| formula | space group | system | functional | remark | density of states within about 0.2 eV of the Fermi level [states/eV per atom] |
|---|---|---|---|---|---|
| SrNbO2Se | P4/mmm | in the unit cell of SrNbO2S | rSCAN | - | 0.256 |
| ZnGeO3 | Cm | - | DFT-PBE | doubtful | 0.029 |